Simulation summary

* rhombohedral Sc2RhZn3 (R-3m): r²SCAN bare plasma frequency ωpl 4.51 eV, root mean square (RMS) electron velocity on the Fermi surface 4.20 ×10⁵ m/s, ρ0 × λ 10.8 ×10⁻¹⁶ Ω m², ωp,min 4.16 eV, maximum plasma frequency 4.67 eV, product of resistivity and electron mean free path along the most favourable axis 10.3 ×10⁻¹⁶ Ω m²
* Ta6Mo5Cr (Immm): r²SCAN bare plasma frequency ωpl 4.68 eV, root mean square (RMS) electron velocity on the Fermi surface 5.11 ×10⁵ m/s, ρ0 × λ 12.3 ×10⁻¹⁶ Ω m², ωp,min 4.33 eV, maximum plasma frequency 5.06 eV, product of resistivity and electron mean free path along the most favourable axis 10.9 ×10⁻¹⁶ Ω m²